Calculated properties

r2SCAN+rVV10 gives a surface Ni atom (bonded to 4 Si, and to S of the adsorbate; 0.2 Å above the adsorbate-free surface's top heavy atom) beside intact adsorbed EtSH on bare NiSi(010), in the setting Pnma, whose b is the shortest axis (coverage 0.89 per nm²) (remark: the thin slab distorts; the surface is metastable, as it has a lower form; at best metastable, as a reacted form is lower) a shortest Ni–Si bond of 2.26 Å, a longest Ni-Si bond distance of 2.36 Å and a Ni–S(ads) bond length of 2.25 Å.